Crystal & Symmetry & Case & Functional & Remark & Result \\
\hline
Ta2W3S5Se5 & Cm & neutral W interstitial, 30-atom cell & r2SCAN+D3(BJ) & - & largest shift of a host atom 0.104 Å \\
ordered Mg₂Hf₀.₅Zr₀.₅Pb & P4/mmm, tetragonal & - & HSE06 & - & density of states within about 0.4 eV of the Fermi level 0.388 states/eV per atom; energy of mixing from Mg2HfPb and Mg2ZrPb in the P4/mmm structure -0.560 meV/atom \\
ordered Ba₀.₅Sr₁.₅Zn & P4mm, tetragonal & - & r2SCAN+SOC & doubtful: it includes the strain energy of another functional's geometry & formation energy -0.14 eV per atom \\
intermetallic Sc₂Cu₂Sn & P4/mbm, tetragonal & (101)-oriented surface, film 4.7 angstroms in thickness & HSE06 & doubtful: it includes the strain energy of another functional's geometry & surface energy 1.47 J/m² \\
Y5Ge3O & P63/mcm & - & r2SCAN+rVV10 & - & density of states within about 0.4 eV of the Fermi level 0.379 states/eV per atom \\
intermetallic W₄Mo₅ & I4/mmm, tetragonal & - & SOGGA & - & density of states within about 0.2 eV of the Fermi level 0.538 states/eV per atom \\
potassium lithium zinc oxide KLiZnO₂ & C2/m, monoclinic & Fe atom occupying a Zn lattice site (Fe(Zn)), 1 out of 6 & HSE06 & doubtful & calculated widest gap near the Fermi level 2.243 eV \\
SnAsTe3 & - & P substituting for As in a sheet, 1 in 7 & r2SCAN & doubtful: the cells may differ in a second way, such as a distortion that only some of them made, so their differences needn't come from the stated change & lattice constant a 4.168 Å; height between the outermost atoms 7.350 Å; mean distance from the doped site to its 6 nearest neighbours 2.935 Å; change in area per atom 1.752 % \\
Sc4PdNi3 & R-3m & (10-10) surface, 3.9 Å film & HSEsol & - & work function 2.87 eV \\
ordered AgBr₀.₅I₀.₅ & P6₃mc, hexagonal & 2D form, 3L & LDA (VWN) & - & calculated band gap 0.78 eV \\
barium strontium tin oxide Ba₄SrSn₃O₁₂ & Im3̄m, cubic & neutral O vacancy (V(O)) (next to 2 Sn), calculated in a cell of 40 atoms & PBEsol & - & mean outward shift of the defect site's first shell of neighbours 0.122 Å; largest shift of a host atom 0.541 Å \\
intermetallic CaZnIn & P31m, trigonal & Ni atom occupying a Zn lattice site (Ni(Zn)), 1 out of 9 & r2SCAN+rVV10 & - & density of states within about 0.4 eV of the Fermi level 0.548 states/eV per atom \\
intermetallic YZr₅Zn₆ & Immm, orthorhombic & - & PBEsol & - & lowest optical phonon at the zone centre (negative if imaginary) 44.38 cm⁻¹ \\
intermetallic V₂Ga & - & slab model of the (110) surface, t ≈ 11 Å, outermost Ga atoms replaced with Al & r2SCAN & - & density of states within about 0.2 eV of the Fermi level 0.741 states/eV per atom; spin polarisation near the Fermi level -5.59 %; largest spin moment on one atom 1.488 μB \\
Hf2Nb2Ta3TiC8 & P1 & - & r2SCAN & - & density 11.25 g/cm³; mean distance to the nearest neighbour 2.224 Å; lattice constant a 5.504 Å; lattice constant b 6.354 Å; lattice constant c 6.355 Å; mean distance from Ti to its 6 nearest neighbours 2.220 Å \\
ordered Mg₀.₅Cd₀.₅S₀.₂₅Te₀.₇₅ & Cm, monoclinic & (010)-oriented surface, film 6.7 angstroms in thickness & HISS & - & calculated band gap 3.07 eV \\